Simulation summary

monoclinic SrBiO₃ | AMSET without the carriers' screening of phonons (r2SCAN's bands fitted to HSE06's, with spin-orbit coupling) | electron mobility at 900 K (AMSET): 12 cm²/(V s) | maximum n-type power factor at 900 K (AMSET): 7.0 μW/(cm K²) | AMSET thermopower at n = 10¹⁹ cm⁻³ and T = 900 K: -347 μV K⁻¹ | maximum n-type thermoelectric figure of merit at 900 K for an assumed κL: 0.38 | AMSET-calculated n-type mobility at 900 K along the axis with the second-highest mobility: 11 cm²/(V s) | intrinsic electron–polar-phonon scattering rate at 900 K: 333.7 per ps
calcio-olivine (Ca₂SiO₄) | AMSET without the carriers' screening of phonons (r2SCAN's bands fitted to HSE06's, with spin-orbit coupling) | electron mobility at 900 K (AMSET): 4 cm²/(V s) | maximum n-type power factor at 900 K (AMSET): 1.7 μW/(cm K²) | AMSET thermopower at n = 10¹⁹ cm⁻³ and T = 900 K: -343 μV K⁻¹ | maximum n-type thermoelectric figure of merit at 900 K for an assumed κL: 0.13 | AMSET-calculated n-type mobility at 900 K along the axis with the second-highest mobility: 5 cm²/(V s) | intrinsic electron–polar-phonon scattering rate at 900 K: 657.7 per ps
La3CuSiSe7 in P63 | AMSET without the carriers' screening of phonons (r2SCAN's bands fitted to HSE06's, with spin-orbit coupling) | electron mobility at 900 K (AMSET): 5 cm²/(V s) | maximum n-type power factor at 900 K (AMSET): 4.5 μW/(cm K²) | AMSET thermopower at n = 10¹⁹ cm⁻³ and T = 900 K: -432 μV K⁻¹ | maximum n-type thermoelectric figure of merit at 900 K for an assumed κL: 0.34 | AMSET-calculated n-type mobility at 900 K along the axis with the second-highest mobility: 3 cm²/(V s) | intrinsic electron–polar-phonon scattering rate at 900 K: 400.4 per ps
orthorhombic ZnSiN₂ | AMSET without the carriers' screening of phonons (r2SCAN's bands fitted to HSE06's, with spin-orbit coupling) | electron mobility at 900 K (AMSET): 26 cm²/(V s) | maximum n-type power factor at 900 K (AMSET): 3.9 μW/(cm K²) | AMSET thermopower at n = 10¹⁹ cm⁻³ and T = 900 K: -277 μV K⁻¹ | maximum n-type thermoelectric figure of merit at 900 K for an assumed κL: 0.28 | AMSET-calculated n-type mobility at 900 K along the axis with the second-highest mobility: 27 cm²/(V s) | intrinsic electron–polar-phonon scattering rate at 900 K: 168.2 per ps